bcc Mo Σ3 (112)[1-10] symmetric tilt grain boundary containing B solute, one solute atom per 0.73 nm² | RPBE (remark: only its sign in r2SCAN was checked against measurements) | solute-induced change in the work of separation per solute atom in the Rice-Wang model, lowest-energy site on either fracture surface (negative = embrittling): -0.80 eV
Zr at the coincidence-site-lattice interface Ru(0001)/β-Si₃N₄(0001), one solute atom per 1.58 nm², matched at 25:3 surface cells, rotated by 30°, Si3N4 strained by 2.6% and 2.6% | DFT (PBEsol) (remark: the same calculation in r2SCAN missed its lab check; an idealized interface, with no sites tried inside the Si3N4; includes a transfer of charge that parted faces wouldn't have) | solute-induced change in the work of separation per solute atom in the Rice-Wang model, solute on the Si₃N₄ side after fracture (negative = embrittling): 0.80 eV
H-doped Σ3 (111)[1-10] symmetric tilt grain boundary of fcc Ir, one solute atom per 0.77 nm² | DFT (r2SCAN) (remark: only its sign was checked against measurements) | Rice-Wang change in work of separation per solute atom, solute left in its as-cleaved position (negative if embrittling): -1.51 eV | change in work of separation per unit area (solute left in its as-cleaved position): -0.31 J m⁻²
Cu substituting for Si at the (211) twin boundary in C11b WSi2, one solute atom per 0.85 nm² | DFT (r2SCAN) (remark: not checked against measurements) | solute-induced change in the work of separation per solute atom in the Rice-Wang model, lowest-energy site on either fracture surface (negative = embrittling): 0.59 eV | work of separation with solute minus that without, per area (solute at the most stable site of either fracture surface): 0.11 J m⁻² | segregation energy at the free surface for the solute in its preferred site on either fracture surface, zero at a substitutional site in bulk WSi₂ (negative = segregates): -0.18 eV